{"formula": "ZrMn2S4", "sg": "P4122", "xc": "r²SCAN", "mean Bader charge on manganese atoms [e]": 1.27, "mean Bader charge on zirconium atoms [e]": 2.23, "mean Bader charge on sulfur atoms [e]": -1.19}
{"formula": "MnCaPH", "sg": "P4/nmm", "xc": "r²SCAN", "ab-plane effective electron mass [m_0]": 1.5, "electron effective mass me* along the c direction [m_0]": 1.6}